Computed values

cubic Mo₃Nb (space group Fm-3m) was studied in DFT (PBEsol) (remark: without LO-TO splitting), where its highest phonon wavenumber at q = 0 (without LO–TO splitting) equals 249 cm^-1.